First-principles data

According to r²SCAN+U, Ba2HfTiO6 in Fm-3m has a cell volume per atom of 13.6 Å3/atom. At the r2SCAN level, TaHfSr<sub>2</sub>O<sub>6</sub> in #14 shows a density ρ of 7.84 g cm⁻³, a decomposition energy (negative if stable) of 63 meV per atom, an atomisation energy per atom of 6.86 eV per atom and a total DOS at the Fermi energy of 0.22 per eV per atom. At the r2SCAN level, Sc<sub>2</sub>Cd<sub>3</sub>Ge<sub>3</sub>O<sub>12</sub> in #230 shows a net magnetic moment μ of 0.00 μB/atom. According to r2SCAN, InAsO3 in Pnma has an electron effective mass in the lightest direction of 0.75 m₀, a maximum directional electron effective mass of 1.03 m₀, a vertical energy gap from the conduction band edge to the next band up of 1.35 eV, a closest approach in energy of the next band to the lowest conduction band in the vicinity of the CBM of 0.80 eV, a magnitude of the exchange splitting of the conduction band edge of 0.00 eV and a hole effective mass in the lightest direction of 1.80 m₀. At the r2SCAN level, Pd<sub>2</sub>Gd<sub>2</sub>O<sub>7</sub> in #4 (remark: the magnetic order is undecided) shows a net magnetic moment μ of 0.00 μB/atom. At the r2SCAN level, YScO<sub>3</sub> (yttrium orthoscandate) in #62 shows a density ρ of 4.93 g cm⁻³, a decomposition energy (negative if stable) of 15 meV per atom and an atomisation energy per atom of 7.17 eV per atom. In experiments on it, the density is 4.931 g/cm³ (perovskite, from unit-cell volume). According to r2SCAN, BeNi<sub>2</sub>Co<sub>3</sub>Ge<sub>3</sub> (10-16) in #194 has a specific surface energy of 1.46 J/m². According to HSE06, CaSiO<sub>3</sub> (monocalcium silicate) in #15 has a computed band-gap energy of 6.59 eV. According to HSE06, Y<sub>3</sub>O<sub>4</sub>F in #166 has a computed band-gap energy of 5.89 eV. According to r²SCAN+rVV10, ordered Cs<sub>0.5</sub>Rb<sub>0.5</sub>Ni<sub>9</sub>In<sub>8</sub>Sb<sub>2</sub> in #160 has an enthalpy of formation of -0.23 eV per atom. At the r2SCAN level, InClF2 in #20 shows a net magnetic moment μ of 0.00 μB/atom. According to r2SCAN, the (10-14) face of CaHfO<sub>3</sub> (calcium hafnium oxide) in #148 has a specific surface energy of 1.13 J/m². According to r2SCAN, MnGd<sub>16</sub>Si<sub>7</sub>O<sub>40</sub> in #1 (remark: the magnetic order is undecided) has a maximum local magnetic moment of 6.88 μB, a magnetization of 0.04 T and an energetic preference for ferromagnetism over the lowest-lying alternative ordering of -2 meV per magnetic atom. According to DD-r²SCANH with spin-orbit coupling, SnAg<sub>2</sub>RaS<sub>4</sub> in #23 has a computed band-gap energy of 1.98 eV. At the r2SCAN level, V<sub>10</sub>Mg<sub>11</sub>O<sub>21</sub> in #164 shows a modulus of rigidity of 123 GPa and an E of 301 GPa. According to HSE06, Hf<sub>3</sub>MgBa<sub>4</sub>O<sub>11</sub> in #47 has a computed band-gap energy of 3.07 eV.